Simulation summary

formula; case; theory; remark; result
bare amorphous Al2O3 substrate; bis(ethylbenzene)molybdenum adsorbed, 1.11 nm² supercell; HSE06-D3(BJ)//r2SCAN+rVV10; "not checked against measurements; crowded by its periodic images; includes a rearrangement of the surface; one patch of a glass that a learned potential made"; molecular adsorption energy, E(surface + molecule) − E(surface) − E(molecule) -1.89 eV
clean rhodium (111) surface; "reaction HfCl4 → HfCl4* (between the inhibitors) at a full inhibitor layer of (dimethylamino)trimethylsilane (bound by SiMe3(NMe2) → SiC5H14N* + ½ H2; 2.0 per nm²), 0.99 nm² supercell"; r2SCAN+rVV10; "not checked against measurements; r2SCAN+rVV10's magnetism here may be an artefact; the inhibitors move aside, over an unknown barrier; the top may be a constrained point on the way into the layer"; "ETS − E(separated reactants) -0.19 eV; barrier height measured from the adsorbed state 0.53 eV"
bare WC(0001) with W termination; "reaction Ru(tmm)(CO)3 → Ru(tmm)(CO)2* + CO* (Ru(tmm)(CO)3 = tricarbonyl(trimethylenemethane)ruthenium) at a full inhibitor layer of aniline (bound by aniline → C6H6N* + ½ H2; 3.4 per nm²), less one molecule per cell,, 0.88 nm² supercell"; r2SCAN+rVV10; "not checked against measurements; a higher saddle may lie on the way; a spectator ligand has slipped on or left its metal; the layer has a lower form"; "ETS − E(separated reactants) -1.26 eV; barrier height measured from the adsorbed state 0.50 eV; ΔE‡ shift of the TS level by the inhibitor (inhibited − uninhibited, best site on each) 4.66 eV"
clean TiN(100) surface; "reaction [C2H5S]* + Mo(CO)6 → [C2H5S]Mo(CO)5* + CO at a full inhibitor layer of diethyl sulfide (bound by Et2S → C2H5S* + C2H5*; 2.2 per nm²), less one molecule per cell,, surface cell area 1.78 nm², p = 10 Pa"; transition-state theory on rev-vdW-DF2//r2SCAN+rVV10; "not checked against measurements; an unconfirmed saddle; with estimated vibrations"; "Arrhenius activation energy Ea with the adsorbed state as initial state, T = 250 °C 1.05 eV; base-10 logarithm of the unimolecular rate constant from the adsorbed state in s⁻¹ at 250 °C 3.0; base-10 logarithm of the reverse rate coefficient in s⁻¹ at 250 °C 7.1; log10 of the reactive uptake coefficient at 250 °C -8.4"
bare cubic-phase TaN(100) with a distortion; "reaction MoCl5 → MoCl4* + Cl* at a full inhibitor layer of bis(dimethylamino)dimethylsilane (bound by SiMe2(NMe2)2 → SiC4H12N* + C2H6N*; 1.3 per nm²), 1.54 nm² supercell"; rev-vdW-DF2//r2SCAN+rVV10; "not checked against measurements; its electronic state is in doubt; the ideal slab's distortion is peculiar to this cell"; "ETS − E(separated reactants) -4.01 eV; barrier height measured from the adsorbed state 1.30 eV; ΔE‡ shift of the TS level by the inhibitor (inhibited − uninhibited, best site on each) 2.58 eV; energy of the adsorbed products relative to the separated reactants -4.65 eV"
amorphous HfO2 surface bearing 6.7 OH groups per nm²; reaction MoOCl4 → MoOCl3* + Cl*, 1.19 nm² supercell; ωB97M-V//r2SCAN+rVV10; "r2SCAN+rVV10 missed its lab check on barriers; a lower path may exist; a proton moves first, over the path's highest saddle; includes a rearrangement of the surface; one patch of a glass that a learned potential made; other bonds change too"; barrier height measured from the adsorbed state 0.40 eV
clean tungsten (110) surface; "(cyclopentadienyl)trimethoxohafnium adsorbed on a full inhibitor layer of acetic acid (bound by AcOH → C2H3O2* + ½ H2; 7.4 per nm²), less one molecule per cell,, surface cell area 1.48 nm², p = 10 Pa"; transition-state theory on rev-vdW-DF2//r2SCAN+rVV10; "not checked against measurements; with estimated vibrations"; log10 of the equilibrium site occupancy (fraction of sites) by the intact molecule at 250 °C, neglecting reactions -11.6
bare Cu(100); "reaction Ru(EtCp)2 → C14H17Ru* + H* (by C-H scission; Ru(EtCp)2 = bis(ethylcyclopentadienyl)ruthenium) at a full inhibitor layer of aniline (bound by aniline → C6H6N* + ½ H2; 3.9 per nm²), less one molecule per cell,, 1.01 nm² cell, gas at 10 Pa"; transition-state theory on optB88-vdW//r2SCAN+rVV10; "not checked against measurements; assumes that the H is carried off; crowded by its periodic images; the inhibitors move aside, over an unknown barrier; with estimated vibrations"; "log10(net TOF / s⁻¹) at 150 °C, without competing reactions -3.2; log10(net TOF / s⁻¹) at 250 °C, without competing reactions -2.8; log10(net TOF / s⁻¹) at 350 °C, without competing reactions -2.4"
OH-terminated 4H-SiC(0001) (one OH per surface Si atom); "reaction Ru(PhEt)(Et-chd) → Ru(PhEt)* + Et-chd (with further changes of bonds; Ru(PhEt)(Et-chd) = (1-ethyl-1,4-cyclohexadiene)(ethylbenzene)ruthenium), 0.98 nm² supercell"; rev-vdW-DF2//r2SCAN+rVV10; "not checked against measurements; on the hexagonally stacked one of this polytype's two terraces; other bonds change too"; reaction energy between isolated reactants and isolated products 1.89 eV
monoclinic ZrO2(-111), hydroxylated (4.5 bridging OH per nm²); "reaction Ru(acac)2(CO)2 → RuC12H14O6* (in which its C bonds to the surface's O; Ru(acac)2(CO)2 = bis(acetylacetonato)dicarbonylruthenium), 1.33 nm² supercell"; rev-vdW-DF2//r2SCAN+rVV10; "r2SCAN+rVV10 missed its lab check on barriers; the saddle may be that of another motion"; ETS − E(separated reactants) 1.07 eV
amorphous WO3 with an OH density of 4.1 nm⁻², as a model of native W oxide; "reaction O-[C6H11]* + MoCl5 → O-MoCl4* + [C6H11]Cl at a full inhibitor layer of 3-hexyne (bound by hexyne + H* → C6H11*; 2.7 per nm²), less one molecule per cell,, 1.46 nm² supercell"; r2SCAN+rVV10; "not checked against measurements; a higher saddle may lie on the way; from a constrained structure, not a true saddle; may be too low, as electrons probably enter the slab's coarsely sampled conduction band; one patch of a glass that a learned potential made"; "ETS − E(separated reactants) 2.18 eV; barrier height measured from the adsorbed state 3.11 eV"
clean ruthenium (0001) surface; "reaction Ru(acac)3 → C15H20O6Ru* + H* (by C-H scission; Ru(acac)3 = tris(acetylacetonato)ruthenium) at a full inhibitor layer of aniline (bound by aniline → C6H6N* + ½ H2; 1.9 per nm²), 1.57 nm² supercell"; rev-vdW-DF2//r2SCAN+rVV10; "not checked against measurements; the top may be a constrained point on the way into the layer"; "ETS − E(separated reactants) -0.48 eV; ΔE‡ shift of the TS level by the inhibitor (inhibited − uninhibited, best site on each) 2.42 eV"
amorphous RuO2 film on Ru(0001) bearing 3.8 OH/nm² (model of the native oxide on Ru); "reaction C6H6N* + H2O → aniline + OH* at a full inhibitor layer of aniline (bound by aniline + OH* → C6H6N* + H2O; 3.8 per nm²), 1.57 nm² supercell"; RPBE//r2SCAN+rVV10; "r2SCAN+rVV10 missed its lab check on layers' densities and losses; its electronic state is in doubt; one patch of a glass that a learned potential made"; "energy of the adsorbed products relative to the separated reactants 1.07 eV; reaction energy between isolated reactants and isolated products 0.10 eV"
La2O3(0001) (hexagonal, hydroxylated, 10.0 OH/nm²); "reaction [C4H9S]* + Hf(NMe2)4 → NMe2* + [C4H9S]Hf(NMe2)3 (Hf(NMe2)4 = tetrakis(dimethylamido)hafnium) at a full inhibitor layer of butanethiol (bound by BuSH + OH* → C4H9S* + H2O; 5.8 per nm²), less one molecule per cell,, 1.20 nm² supercell"; rev-vdW-DF2//r2SCAN+rVV10; "not checked against measurements; from a constrained structure, not a true saddle; other bonds change too; the slab has a lower form; the surface has many forms, and lower ones may exist"; "ETS − E(separated reactants) 3.93 eV; barrier height measured from the adsorbed state 4.55 eV"
amorphous SiO2 with 4.1 F per nm²; reaction F* + Hf(MeCp)2Me(OMe) → Me* + Hf(MeCp)2F(OMe) (Hf(MeCp)2Me(OMe) = methoxo(methyl)bis(methylcyclopentadienyl)hafnium), 1.45 nm² cell, gas at 10 Pa; transition-state theory on ωB97M-V//r2SCAN+rVV10; "r2SCAN+rVV10 missed its lab check on sticking probabilities; a lower path may exist; one patch of a glass that a learned potential made; the adsorbed molecule has a nearly broken bond; the slab has a lower form; with estimated vibrations"; base-10 logarithm of the unimolecular rate constant from the adsorbed state in s⁻¹ at 250 °C 0.2
Si0.5Ge0.5(100)(2×1) at 1 ML Cl coverage (one Cl on each dimer atom); SiH3Cl adsorbed, 1.22 nm² supercell; r2SCAN+rVV10; "not checked against measurements; one random arrangement of the alloy"; molecular adsorption energy, E(surface + molecule) − E(surface) − E(molecule) -0.20 eV
clean molybdenum (110) surface; "reaction AlCl3 → AlCl* + Cl* + Cl* at a full inhibitor layer of aniline (bound by aniline → C6H6N* + ½ H2; 2.6 per nm²), less one molecule per cell,, 1.54 nm² supercell"; r2SCAN+rVV10; -; "min of the two reacting Al-Cl distances at the TS 2.30 angstrom; longer reacting Al-Cl distance at the transition state 2.36 angstrom; reacting Al-Mo distance at the transition state 3.26 angstrom; reacting Cl-Mo distance at the transition state 2.72 angstrom"
β-Si3N4(0001) with 6.0 Cl and 6.0 NH per nm²; reaction Ru(tmm)(CO)3 → Ru(tmm)(CO)2* + CO (Ru(tmm)(CO)3 = tricarbonyl(trimethylenemethane)ruthenium), 1.50 nm² cell, gas at 10 Pa; transition-state theory on HSE06-D3(BJ)//r2SCAN+rVV10; r2SCAN+rVV10 missed its lab check on sticking probabilities; "log10(net TOF / s⁻¹) at 150 °C, without competing reactions -16.5; log10(net TOF / s⁻¹) at 250 °C, without competing reactions -13.2; log10(net TOF / s⁻¹) at 350 °C, without competing reactions -11.0; log10(net TOF / s⁻¹) at 450 °C, without competing reactions -9.3"
clean platinum (111) surface; "reaction C5H7O2* + H2 → Hacac + H* at a full inhibitor layer of acetylacetone (enol) (bound by Hacac → C5H7O2* + ½ H2; 2.4 per nm²), 1.67 nm² supercell"; rev-vdW-DF2//r2SCAN+rVV10; "r2SCAN+rVV10 missed its lab check on layers' densities and losses; the saddle may be that of another motion"; "barrier height measured from the adsorbed state 0.38 eV; ETS − E(separated reactants) 0.31 eV; largest barrier from a minimum on the path itself 0.91 eV"
amorphous MoO3 with 4.1 OH/nm² (model of the native oxide on Mo); "H2O adsorbed on a full inhibitor layer of bis(dimethylamino)dimethylsilane (bound by SiMe2(NMe2)2 + H* → SiC4H12N* + C2H7N; 2.0 per nm²), 1.46 nm² supercell"; transition-state theory on rev-vdW-DF2//r2SCAN+rVV10; "r2SCAN+rVV10 missed its lab check on layers' densities and losses; one patch of a glass that a learned potential made"; "Arrhenius parameter Ea of molecular desorption at 250 °C 0.63 eV; log10 of the rate coefficient for molecular desorption in s⁻¹ at 150 °C 9.0; log10 of the rate coefficient for molecular desorption in s⁻¹ at 250 °C 10.5; log10 of the rate coefficient for molecular desorption in s⁻¹ at 350 °C 11.4; log10 of the rate coefficient for molecular desorption in s⁻¹ at 450 °C 12.1"
amorphous Ta2O5 surface bearing 4.7 OH groups per nm²; "reaction [C4H9S]* + MoCl5 → Cl* + [C4H9S]MoCl4 at a full inhibitor layer of butanethiol (bound by BuSH + OH* → C4H9S* + H2O; 3.1 per nm²), less one molecule per cell,, 1.27 nm² supercell"; HSE06-D3(BJ)//r2SCAN+rVV10; "not checked against measurements; one patch of a glass that a learned potential made; the slab has a lower form"; "ETS − E(separated reactants) -1.61 eV; barrier height measured from the adsorbed state 0.00 eV; energy of the adsorbed products relative to the separated reactants -1.71 eV; reaction energy between isolated reactants and isolated products -0.57 eV"
bare Co(0001); "reaction Ru(tmm)(CO)3 → Ru(tmm)(CO)2* + CO* (Ru(tmm)(CO)3 = tricarbonyl(trimethylenemethane)ruthenium) at a full inhibitor layer of butylphosphonic acid (bound by BuPO3H2 → PC4H10O3* + ½ H2; 5.4 per nm²), less one molecule per cell,, 1.47 nm² cell, gas at 10 Pa"; transition-state theory on rev-vdW-DF2//r2SCAN+rVV10; "not checked against measurements; from a constrained structure, not a true saddle; the final products' energy is unknown; the inhibitors move aside, over an unknown barrier; the top may be a constrained point on the way into the layer; with estimated vibrations"; "log10(net TOF / s⁻¹) at 150 °C, without competing reactions -49.3; log10(net TOF / s⁻¹) at 250 °C, without competing reactions -40.1; log10(net TOF / s⁻¹) at 350 °C, without competing reactions -33.8"
clean NiAl(110) surface; reaction MoOCl4 → MoCl4* + O*, 0.92 nm² supercell; optB88-vdW//r2SCAN+rVV10; "r2SCAN+rVV10 missed its lab check on barriers; a higher saddle may lie on the way"; "barrier height measured from the adsorbed state 0.43 eV; ETS − E(separated reactants) -2.51 eV"
amorphous TiO2 with 4.1 OH per nm², carrying the product of O-H* + RuCpEt(CO)2 → O-Ru(C5H5)(CO)2* + C2H6; reaction Ru(C5H5)(CO)2* + H2 → RuH(CO)2* + CpH, 1.46 nm² cell, gas at 10 Pa; transition-state theory on rev-vdW-DF2//r2SCAN+rVV10; "not checked against measurements; one patch of a glass that a learned potential made; with estimated vibrations"; "log10(net TOF / s⁻¹) at 150 °C, without competing reactions -22.0; log10(net TOF / s⁻¹) at 250 °C, without competing reactions -17.1; log10(net TOF / s⁻¹) at 350 °C, without competing reactions -13.9; log10(net TOF / s⁻¹) at 450 °C, without competing reactions -11.4"